Simulation summary

Formula, Symmetry, Theory, Remark, Formation energy [eV/atom]
tetragonal BiGa₂Ir₄Nb₄Sb, #82, MACE-MPA-0 (machine-learned potential), -, -0.36
LaScO2, R-3m, r2SCAN meta-GGA, -, -3.06
tetragonal lanthanum copper silicide (LaCu₃Si), #99, revTPSS, doubtful: it includes the strain energy of another functional's geometry, -0.31
cubic ruthenium rhodium phosphide (RuRhP), #216, HSE06 hybrid DFT, -, -0.73
K2Sn2TeSe5, P1, optB88-vdW, doubtful: it includes the strain energy of another functional's geometry, -0.62
cubic barium strontium germanide (BaSrGe), #216, MS-PBEl, -, -0.48
tetragonal CuO₂Sr, -, DFT (PBEsol), -, -1.81
BaSc2Y, P4/mmm, rMS-RPBEl, doubtful: it includes the strain energy of another functional's geometry, 0.26